Task: estimate the r²SCAN+rVV10 result for monoclinic Ca<sub>8</sub>LiMn<sub>15</sub>Sb<sub>16</sub> [Cm, no. 8].
Answer: heat of formation -0.64 eV/atom